Crystal, Symmetry, Theory, Lowest photon energy with direct absorption coefficient α_dir ≥ 1 μm⁻¹ [eV], Calculated optical absorption onset relative to E_g [eV], Lowest photon energy with direct absorption coefficient α_dir ≥ 10 μm⁻¹ [eV], Direct absorption coefficient at 589 nm [per μm], Maximum theoretical PV efficiency for a 0.5-micrometer-thick absorber (direct absorption only) [%]
ordered Mg0.5Zn0.5O, Pna21, r2SCAN shifted to the HSE06 gap, 3.91, 0.02, 4.52, 0.00, 0.1
C10H10F2N6O6, P21/c, r2SCAN+rVV10 shifted to the HSE06 gap, 4.33, 0.01, 4.33, 0.00, 0.0